DFT results

- W2CrAl [Immm, No. 71]: r2SCAN normalized volume derivative of the magnetic moment, (V/M)(dM/dV) 2.97, bulk modulus (K) 215 GPa
- Mn2TaGa [P4/mmm, No. 123]: r2SCAN normalized volume derivative of the magnetic moment, (V/M)(dM/dV) 1.54, bulk modulus (K) 132 GPa
- Ta2Co2RuIrZn2 [P-4m2, No. 115]: r2SCAN normalized volume derivative of the magnetic moment, (V/M)(dM/dV) 2.16, bulk modulus (K) 223 GPa
- G-phase Hf6Co16Ge7: r2SCAN normalized volume derivative of the magnetic moment, (V/M)(dM/dV) 2.30, bulk modulus (K) 186 GPa
- Cr3Co3B8 [Pmm2, No. 25]: r2SCAN normalized volume derivative of the magnetic moment, (V/M)(dM/dV) 6.65, bulk modulus (K) 300 GPa
- Y4Sc3 [I4/mmm]: r2SCAN normalized volume derivative of the magnetic moment, (V/M)(dM/dV) 0.22, bulk modulus (K) 43.8 GPa
- Ga2AlCrS6 [C2/c, No. 15]: r2SCAN normalized volume derivative of the magnetic moment, (V/M)(dM/dV) 0.35, bulk modulus (K) 84.5 GPa
- CaInIrO6 [P-31c]: r2SCAN normalized volume derivative of the magnetic moment, (V/M)(dM/dV) 0.04, bulk modulus (K) 82.2 GPa
- Ba7Al10 [R-3m]: r2SCAN normalized volume derivative of the magnetic moment, (V/M)(dM/dV) -0.26, bulk modulus (K) 32.1 GPa
- ScMgFe4 [F-43m, No. 216]: r2SCAN normalized volume derivative of the magnetic moment, (V/M)(dM/dV) 0.81, bulk modulus (K) 100 GPa
- Cu4S2Cl5 [P-1]: r2SCAN normalized volume derivative of the magnetic moment, (V/M)(dM/dV) 0.18, bulk modulus (K) 17.7 GPa
- Ba4GaO [P21/m, No. 11]: r2SCAN normalized volume derivative of the magnetic moment, (V/M)(dM/dV) -0.18, bulk modulus (K) 14.1 GPa
- Zr4MnNiP2 [Pm, No. 6]: r2SCAN normalized volume derivative of the magnetic moment, (V/M)(dM/dV) 1.50, bulk modulus (K) 142 GPa
- Mn2ZnGe [P4/mmm, No. 123]: r2SCAN normalized volume derivative of the magnetic moment, (V/M)(dM/dV) 0.74, bulk modulus (K) 95.6 GPa
- Co2Pt9Zn [P4/mmm, No. 123]: r2SCAN normalized volume derivative of the magnetic moment, (V/M)(dM/dV) 0.70, bulk modulus (K) 240 GPa
- Sc5ZrIn6 [Immm, No. 71]: r2SCAN normalized volume derivative of the magnetic moment, (V/M)(dM/dV) 0.44, bulk modulus (K) 74.0 GPa